Simulation summary

Hf3MgPd12 [P4/mmm, no. 123] by r2SCAN meta-GGA -> plasma frequency 3.46 eV, rms Fermi velocity 5.04 ×10⁵ m/s, resistivity times mean free path 23.5 ×10⁻¹⁶ Ω m², lowest plasma frequency 2.65 eV, highest plasma frequency 3.79 eV, resistivity times mean free path along best axis 19.4 ×10⁻¹⁶ Ω m²
HgSO4 (mercuric sulfate) [Pmn2_1, no. 31] by r2SCAN meta-GGA -> distance to the next valence band 0.00 eV
Mg6PdZn5 [P2/m] by r2SCAN meta-GGA -> mean Bader basin volume (Mg) 6.2 Å³, mean Bader basin volume (Pd) 31.6 Å³, mean Bader basin volume (Zn) 27.0 Å³
K3LiCr2O8 [P-3m1] by r2SCAN shifted to the HSE06 gap -> onset of direct absorption at 1 per μm 4.47 eV, calculated onset above band gap 0.08 eV, onset of direct absorption at 10 per μm 4.56 eV, direct absorption at 589 nm 0.00 per μm, efficiency of an ideal solar cell 0.5 μm thick by direct absorption 0.0 %
CuMnSn2Se5 [Cmc21] by r2SCAN meta-GGA -> quadrupole coupling size (Mn) 12.3 MHz, highest NQR line (Mn) 3.33 MHz
SiZn23Zr6 [Fm-3m, no. 225] by r2SCAN meta-GGA -> states at the Fermi level per eV per atom of its element (Zr 4d) 0.64, states at the Fermi level per eV per atom of its element (Zn 3d) 0.008, states at the Fermi level per eV per atom of its element (Si 3p) 0.036
AgPtY2 [P2_1/m, no. 11] by r2SCAN meta-GGA -> resistivity times mean free path along worst axis 26.9 ×10⁻¹⁶ Ω m²
Au3Pt3Te8 [R-3m, no. 166] by r2SCAN+rVV10 -> electrons per atom (filled shells, Te 5p) 4.2, band centre from the Fermi level (filled shells, Te 5p) -3.95 eV